DFT results

Calculations on a neutral Y vacancy in Mg3Y2Cu in R-3m (24-atom cell) with r²SCAN yield an average DOS within approximately ±0.4 eV of the Fermi level of 0.817 states/eV per atom.
Calculations on Bi$_{Zr}$ (next to 6 Te) in Zr$_3$Se$_2$Te$_4$ in P$\bar{3}$m1 (1 in 12) with r²SCAN yield an average DOS within approximately ±0.4 eV of the Fermi level of 0.259 states/eV per atom.
With GGA-PBEsol, we obtain for neutral V$_{Cu}$ in Ni$_2$CuAl$_2$ in R3m (35-atom cell) an average DOS within approximately ±0.4 eV of the Fermi level of 0.576 states/eV per atom.
Calculations on Si$_{Ge}$ (site 4 of 4) in Sn$_5$Ge$_7$ in P2 (1 in 14) with HSE yield an average DOS within approximately ±0.4 eV of the Fermi level of 0.035 states/eV per atom.
With r2SCAN+SOC, we obtain for Pt$_{Pd}$ (12-fold site) in SrPd$_6$Si$_4$ in P$\bar{6}$m2 (1 in 18) an average DOS within approximately ±0.4 eV of the Fermi level of 0.355 states/eV per atom.
With GGA-PBEsol, we obtain for Sn substituting for Al (10-fold site) in LaAl in Cmcm (1 in 16) an average DOS within approximately ±0.4 eV of the Fermi level of 0.729 states/eV per atom.
Calculations on Hf$_{Y}$ in YNiIn in P31m (1 in 9) with HSE03 yield an average DOS within approximately ±0.4 eV of the Fermi level of 0.548 states/eV per atom.
With HSE, we obtain for neutral V$_{Pd}$ (next to 4 Au and 8 Pd) in PtPd$_6$Au in P4/mmm (32-atom cell) an average DOS within approximately ±0.4 eV of the Fermi level of 1.030 states/eV per atom.
With GGA-PBEsol, we obtain for Sb$_{Nb}$ in A15 Nb$_3$Au (8.33% Sb) an average DOS within approximately ±0.4 eV of the Fermi level of 0.961 states/eV per atom.
With r2SCAN+SOC, we obtain for blue gold (AuIn$_2$) an average DOS within approximately ±0.4 eV of the Fermi level of 0.301 states/eV per atom.
Calculations on W substituting for Rh in L12 TaRh3 in Pm-3m (1 in 24) with r2SCAN+SOC yield an average DOS within approximately ±0.4 eV of the Fermi level of 0.569 states/eV per atom.
With OFR2, we obtain for neutral Co$_{i}$ in FeCoNi$_4$S$_8$ in I$\bar{4}$m2 (28-atom cell) an average DOS within approximately ±0.4 eV of the Fermi level of 0.543 states/eV per atom.
With GGA-PBEsol, we obtain for Zr$_5$Sn$_3$ in P6$_3$/mcm an average DOS within approximately ±0.4 eV of the Fermi level of 0.643 states/eV per atom.
Calculations on neutral H$_{i}$ in Hf$_2$ZrCo$_4$Si$_4$ in Immm (33-atom cell) with SOGGA yield an average DOS within approximately ±0.4 eV of the Fermi level of 0.636 states/eV per atom.
Calculations on Hf$_3$TiSe$_8$ in R$\bar{3}$m with rev-vdW-DF2 yield an average DOS within approximately ±0.4 eV of the Fermi level of 0.196 states/eV per atom.
With r2SCAN+SOC, we obtain for neutral Pt$_{W}$ in Nb$_6$WPt in I4/mmm (32-atom cell) an average DOS within approximately ±0.4 eV of the Fermi level of 0.793 states/eV per atom.